{"compound": "MnTi2S4", "space_group": "C2/m", "method": "GGA-PBEsol", "lowest optical phonon at the zone centre (negative if imaginary) [cm⁻¹]": 153.6}
{"compound": "AgSbSe", "space_group": "Pnma", "method": "LC-ωPBE", "calculated band gap [eV]": 4.82}